Simulation summary

Crystal  Space group  Case  Method  Result
LaV2Si2C  P4/mmm  -  optB86b-vdW  electronic DOS in a window of about ±0.4 eV centered on the Fermi energy 0.648 states/eV per atom
Ca2Pt6Pd2P  No. 8  Au_Pt center (8-fold site), sublattice concentration 1/18  GGA-PBEsol  electronic DOS in a window of about ±0.4 eV centered on the Fermi energy 0.486 states/eV per atom
Y3Pt2Cd4  C2/m  -  GGA-PBEsol  average volume per atom 22.2 Å^3/atom
FeC6N6H8O2  C2/m  -  LDA+U  largest local spin magnetic moment μ_spin 3.465 Bohr magnetons
Y3O  R-3c  P substituting for O, 1 in 8  SevenNet-0 (machine-learned potential)  ΔE_sub 3.41 eV
La3RhAl3Sn2  No. 157  In_Sn center, sublattice concentration 1/6  GGA-PBEsol  ΔE_sub 0.67 eV
Ti3IrO  No. 63  Pb_Ir center, sublattice concentration 1/6  GGA-PBEsol  electronic DOS in a window of about ±0.4 eV centered on the Fermi energy 0.737 states/eV per atom
CrCuAl  P4/nmm  (100) surface, 8.8 Å film  HSE12s  electronic DOS in a window of about ±0.2 eV centered on the Fermi energy 0.361 states/eV per atom
KRhSe2  No. 12  -  PBEsol+DMFT  maximum long-time d-shell magnetic moment in the paramagnetic phase 0.033 Bohr magnetons; instantaneous d-shell moment (maximum over sites) 1.165 Bohr magnetons
WFe4Al  No. 216  -  v2-sregTM  electronic DOS in a window of about ±0.4 eV centered on the Fermi energy 0.795 states/eV per atom; DOS spin polarization near EF -6.11 %; largest local spin magnetic moment μ_spin 1.806 Bohr magnetons
Ti2ZnSn  I4/mmm  (100) surface, 8.0 Å film  r²SCAN  specific surface energy 1.50 J/m2
MgTiZn(001) slab  No. 129  slab thickness = 10.3 Å  r2SCAN+D3(BJ)  electronic DOS in a window of about ±0.2 eV centered on the Fermi energy 0.447 states/eV per atom